At the rev-vdW-DF2//r2SCAN+rVV10 level, the reaction [C4H9S]* + HfCp2Cl2 → Cl* + [C4H9S]Hf(C5H5)2Cl (HfCp2Cl2 = dichlorobis(cyclopentadienyl)hafnium) at a full inhibitor layer of butanethiol (bound by BuSH + OH* → C4H9S* + H2O; 3.3 per nm²) on amorphous HfO2 film surface with an areal OH density of 6.7/nm² (1.19 nm² cell) (remark: not checked against measurements; an unconfirmed saddle; one patch of a glass that a learned potential made) shows a TS energy relative to separated reactants of 0.30 eV and an activation barrier from the adsorbed state of 1.04 eV.
At the ωB97M-V//r2SCAN+rVV10 with a CCSD(T) cluster correction level, the reaction OH* + nPrCOOH → C4H7O2* + H2O (nPrCOOH = butanoic acid) on methylated amorphous SiO2 as a model for SiOCH, with 2.8 Si–CH3 nm⁻² and 1.4 OH nm⁻² (1.45 nm² cell) (remark: r2SCAN+rVV10 missed its lab check on barriers; one patch of a glass that a learned potential made; the slab may have a lower form) shows a TS energy relative to separated reactants of 0.01 eV.
At the optB88-vdW//r2SCAN+rVV10 level, the reaction Ru(chd)(CO)3 → Ru(chd)(CO)2* + CO (Ru(chd)(CO)3 = tricarbonyl(1,3-cyclohexadiene)ruthenium) at a full inhibitor layer of acetylacetone (enol) (bound by Hacac + NH2* → C5H7O2* + NH3; 3.4 per nm²) on amorphous Si3N4 with 4.3 NH2 and 4.3 NH per nm² (1.16 nm² cell) (remark: not checked against measurements; from a constrained structure, not a true saddle; its edge-sharing tetrahedra may be unusually reactive; one patch of a glass that a learned potential made; the slab has a lower form) shows a TS energy relative to separated reactants of 4.83 eV, an activation barrier from the adsorbed state of 5.62 eV and an inhibitor-induced shift in transition-state energy (inhibited minus uninhibited surface, each at its best site) of 4.20 eV.
According to optB88-vdW//r2SCAN+rVV10, the reaction CH3O3S* + H2O → MeSO3H + OH* at a full inhibitor layer of methanesulfonic acid (bound by MeSO3H → CH3SO3* + ½ H2; 6.1 per nm²) on clean tungsten (110) surface (1.48 nm² cell) (remark: r2SCAN+rVV10 missed its lab check on layers' densities and losses; a higher saddle may lie on the way; a lower path may exist; the top comes before the co-reactant splits) has a TS energy relative to separated reactants of 0.59 eV.
At the rev-vdW-DF2//r2SCAN+rVV10 level, the reaction Mo(NMe2)4 → C8H23MoN4* + H* (by C-H scission; Mo(NMe2)4 = tetrakis(dimethylamido)molybdenum) at a full inhibitor layer of (dimethylamino)trimethylsilane (bound by SiMe3(NMe2) → SiC5H14N* + ½ H2; 2.0 per nm²) on clean molybdenum (110) surface (1.54 nm² cell) (remark: not checked against measurements) shows a TS energy relative to separated reactants of 0.83 eV, an activation barrier from the adsorbed state of 1.37 eV, an inhibitor-induced shift in transition-state energy (inhibited minus uninhibited surface, each at its best site) of 4.37 eV and an adsorbed-product state energy with respect to the isolated reactants of 0.49 eV.
According to r2SCAN+rVV10, the reaction O-H* + AlMe3 → O-AlMe2* + CH4 (AlMe3 = trimethylaluminium) at a full inhibitor layer of (dimethylamino)trimethylsilane (bound by SiMe3(NMe2) + H* → SiC3H9* + C2H7N; 2.7 per nm²) on amorphous Al2O3 with 7.2 OH per nm² (1.11 nm² cell) (remark: not checked against measurements; one patch of a glass that a learned potential made; the slab has a lower form) has a TS energy relative to separated reactants of -0.33 eV, an activation barrier from the adsorbed state of 0.57 eV, an inhibitor-induced shift in transition-state energy (inhibited minus uninhibited surface, each at its best site) of 1.20 eV, an adsorbed-product state energy with respect to the isolated reactants of -2.44 eV and a net reaction energy with reactants and products at infinite separation of -2.28 eV.
At the rev-vdW-DF2//r2SCAN+rVV10 level, the reaction AlMe2(OiPr) → AlMe(OiPr)* + Me* (AlMe2(OiPr) = isopropoxodimethylaluminium) at a full inhibitor layer of butanethiol (bound by BuSH → C4H9S* + ½ H2; 5.7 per nm²) on clean ruthenium (0001) surface (1.57 nm² cell) (remark: not checked against measurements; an unconfirmed saddle; the inhibitors move aside, over an unknown barrier) shows a TS energy relative to separated reactants of 2.20 eV and an activation barrier from the adsorbed state of 2.58 eV.